Computed values

| Crystal | Space group | Method | Result |
|---|---|---|---|
| Mo3S20W3 | Pm | vdW-DF-cx | density 4.33 g/cm³; energy above competing phases 36 meV/atom |
| CoBO3 | C2/c | r2SCAN | density 5.27 g/cm³; energy above competing phases 52 meV/atom; cohesive energy 5.77 eV/atom |
| HfTi3N5 | Cm | r2SCAN | density 6.59 g/cm³; energy above competing phases 82 meV/atom; cohesive energy 6.66 eV/atom; states at Fermi level 0.22 per eV per atom |
| Hg2Ni3O8Te | R-3m | r2SCAN+U | density 7.90 g/cm³; energy above competing phases 29 meV/atom |